DFT results

With r2SCAN+rVV10, we obtain for the reaction O-H* + HfCl4 → O-HfCl3* + HCl (first ligand exchange) on α-quartz SiO2(0001) with 9.7 geminal silanols per nm² (1.44 nm² cell) a zero-point correction to the activation barrier (from the adsorbed state) of -0.13 eV, a zero-point correction to the transition-state energy (relative to the separated reactants) of -0.10 eV, a zero-point correction to the adsorption energy before reaction of 0.02 eV and a zero-point correction to the reaction energy (from the separated reactants to the separated products) of -0.13 eV. With r2SCAN+rVV10, we obtain for the reaction Si2H6(g) → SiH3* + SiH3* (dissociative adsorption; the two halves go to facing atoms of two dimer rows) at whichever two nearby dimer atoms give the lowest path (bare Si and bare Si) on bare Si(001)-(2×1) surface, biaxial strain −3.0% (surface cell area 2.22 nm²) a zero-point correction to the activation barrier (from the adsorbed state) of 0.01 eV, a zero-point correction to the transition-state energy (relative to the separated reactants) of 0.03 eV and a zero-point correction to the adsorption energy before reaction of 0.02 eV. With r2SCAN+rVV10, we obtain for the reaction SiCl3* → SiCl2* + Cl* (decomposition of an adsorbed fragment; the group's Cl moves to a surface Ge atom that is two bonds from its site, and its Si atom bonds to a surface Ge atom that is two bonds from its site) at the two atoms of one dimer (Ge-SiCl3 and Ge-Cl) on Ge-terminated Si(001)-(2×1), clean apart from the reaction site, with Ge as the top atomic layer (surface cell area 2.36 nm²) a zero-point correction to the activation barrier of -0.02 eV.